When Mn2NiPdPt2Ru2 (space group C2/m) (in the unit cell of Fe2Pt2PdMn2Ni) is calculated with PBEsol, the density of states N(E) averaged over approximately EF ± 0.2 eV is 1.148 states/eV per atom, the spin polarization around the Fermi energy is 31.25 %, the polycrystalline shear modulus in the Voigt-Reuss-Hill approximation is 134.1 GPa, the VRH-averaged elastic modulus E is 343.6 GPa, the largest single-site spin moment (m_max) is 3.018 Bohr magnetons and the ν (Hill average) is 0.282.

When TaN (space group P-62m) (+1.2% shear strain between [1-100] and [11-20]) is calculated with SCAN, the density of states N(E) averaged over approximately EF ± 0.2 eV is 0.091 states/eV per atom.

When L21 AlCo2Mn (+1.6% equibiaxial strain in (110), other strain components zero) is calculated with v2-sregTM, the density of states N(E) averaged over approximately EF ± 0.2 eV is 0.530 states/eV per atom, the mean Fermi velocity ⟨vF⟩ is 1.663 10⁵ m/s, the spin polarization around the Fermi energy is 79.52 % and the largest single-site spin moment (m_max) is 2.643 Bohr magnetons.

We ran WC on CFe2Ge2HfY (space group Cm) (pressure: 5 GPa) and found that its density of states N(E) averaged over approximately EF ± 0.2 eV is 0.507 states/eV per atom.